Calculated properties

compound	space group	case	theory	remark	surface energy per unit area [J/m²]
hexagonal BaBr2	P-62m	(10-10) surface, 14.6 Å film	PBEsol	-	0.23
wurtsalt ZnZrN2	P3m1	(11-20) surface, 6.5 Å film	HISS	doubtful: it includes the strain energy of another functional's geometry	1.62
RbSnInCl₆	No. 149	(112̄0) face, film thickness 10.6 Å	r2SCAN	-	0.09
PbZrO3	P21/c	(001) surface, 11.3 Å film	MACE-MPA-0 (machine-learned potential)	-	0.46
InGaNSb	No. 31	(100) face, film thickness 7.6 Å	GAM	doubtful: it includes the strain energy of another functional's geometry	0.12
Zr₃CoGe₂	No. 62	(100) face, film thickness 5.3 Å	HSEsol	doubtful: it includes the strain energy of another functional's geometry	2.02
V₆Ga₂C	No. 139	(101) face, film thickness 8.8 Å	LDA	doubtful: it includes the strain energy of another functional's geometry	2.71
La₂SnO	No. 129	(001) face, film thickness 9.2 Å	r2SCAN	-	0.49
CoPtNiSi₃	No. 160	(112̄0) face, film thickness 3.7 Å	HSE06	doubtful: it includes the strain energy of another functional's geometry	1.55
SrMgPd2Ga	I-4m2	(100) surface, 6.3 Å film	PET-OMat-S (machine-learned potential)	-	0.79
Cd2ZnS3	P63mc	(10-10) surface, 10.4 Å film	HSE06	-	0.34
YGa₃Al₂	No. 164	(101̄0) face, film thickness 7.8 Å	r2SCAN+SOC	doubtful: it includes the strain energy of another functional's geometry	0.93